Calculated properties

B-Ta2O5, (001) face, 8.1 Å thick / HSE06 / valence band maximum below the vacuum level: 9.49 eV
Ti2MnPt2PdAl2 (P-4m2, No. 115) / HSE06 / density of states within about 0.4 eV of the Fermi energy: 0.339 states/eV per atom
Cs2IrCl4Br2 (I4/mmm), (101) surface, 11.9 Å film / GGA-PBEsol / calculated energy band gap: 0.00 eV
Ti3Pt (Pm-3n), Au substituting for Ti, 1 in 24 / MACE-MPA-0 (machine-learned potential) / substitutional energy: 0.27 eV
Mg4ZnNi3O8 (P-6m2, No. 187) / GGA-PBEsol (remark: doubtful) / ΔHf: -1.70 eV per atom
YIr2GaSi (P4/nmm, No. 129) / PET-OMat-S (machine-learned potential) / GH: 46.57 GPa / Young's modulus E in the Hill approximation: 127.3 GPa / C11: 206.7 GPa / C12: 135.3 GPa / C13: 134.6 GPa / C33: 207.7 GPa
Mg2Cd3S3Se2 (Cm, No. 8), P-for-S substitution (PS) (next to 1 Cd and 3 Mg), 1-in-9 replacement / DD-r²SCANH / calculated energy separation between the highest filled and lowest empty states: 1.210 eV / cell spin magnetic moment: 1 μB / maximum atom-resolved spin moment: 0.478 μB
Ca2SnSe4 (Pbam, No. 55), (010) face, 11.7 Å thick / HSEsol / calculated energy band gap: 1.31 eV
ordered Hg0.25Zn0.75Te (Cm, No. 8), (010) face, 8.7 Å thick / r²SCAN / calculated energy band gap: 1.76 eV
Mg2AgInS4 (Cm), (010) surface, 10.1 Å film / r²SCAN+D4 / specific surface energy: 0.62 J m-2
ordered Ta5Ge2.5Si0.5 (F222, No. 22), neutral vacancy on the Ta sublattice (VTa) (11-fold site), 32-atom supercell, referenced to the pure elements / GGA-PBEsol / ΔEf: 2.57 eV
Ti2CrCo (Fm-3m, No. 225), (110) face, 8.4 Å thick / r²SCAN (remark: doubtful) / magnetic moment: 0.61 μ_B/atom
Ru2CoNi2Al5 (P4mm, No. 99) / HSE06 / density of states within about 0.2 eV of the Fermi energy: 0.232 states/eV per atom
Pd8Ni3Pt (P1, No. 1) / GGA-PBEsol / density of states within about 0.4 eV of the Fermi energy: 1.598 states/eV per atom / spin polarization around the Fermi energy: -42.39 % / maximum atom-resolved spin moment: 0.937 μB
ScZrCoGe2 (C2/m, No. 12) / r²SCAN / lattice parameter a: 10.02 Å / unit-cell parameter b: 3.966 Å / c lattice constant: 9.562 Å
K2SrCr2O8 (R-3m, No. 166) / LDA+U / calculated energy band gap: 3.06 eV
Te2SeO7 (Pmn2_1, No. 31) / rVV10 / harmonic mean of the directional hole effective masses: 1.939 m₀ / GH: 17.00 GPa / Young's modulus E in the Hill approximation: 43.42 GPa / isotropic Poisson ratio (VRH): 0.277
ordered CdSe0.875Te0.125 (Pm, No. 6), neutral Te-on-Se antisite defect (TeSe) (site 2 of 5), calculated in a cell of 32 atoms / SG4 / calculated widest band gap in the vicinity of the Fermi level: 0.562 eV / calculated energy separation between the highest filled and lowest empty states: 0.562 eV
Nb8Co (I4/mmm, No. 139), (100) face, 4.8 Å thick / HSE06 / density of states within about 0.2 eV of the Fermi energy: 0.611 states/eV per atom / spin polarization around the Fermi energy: -1.26 % / maximum atom-resolved spin moment: 1.896 μB
YSc3Cu4 (P4/mmm, No. 123), neutral vacancy on the Sc sublattice (VSc) (site 2 of 3), 32-atom supercell, referenced to the pure elements / r²SCAN / ΔEf: 1.90 eV
TiTa2Ru4Al (R-3m, No. 166), (11-20) face, 4.3 Å thick / r²SCAN+SOC / density of states within about 0.2 eV of the Fermi energy: 0.603 states/eV per atom
SrRh2Sn2 (P4/nmm, No. 129), (100) face, 4.5 Å thick / r²SCAN / workfunction: 3.60 eV
scheelite-type CaMoO4, Sr-for-Ca substitution (SrCa), 10% Sr-doped / HSE06 / lattice parameter a: 5.259 Å / c lattice constant: 11.52 Å / avg. dopant–NN distance (8 neighbors): 2.552 Å / per-atom volume change ΔV/V0: 1.256 %
ordered Hf0.8Zr0.2S2 (C2/m, No. 12), As-for-S substitution (AsS) (site 1 of 5), 5% As-doped / r²SCAN+D3(BJ) (remark: doubtful) / cell spin magnetic moment: 0.335 μB / maximum atom-resolved spin moment: 0.092 μB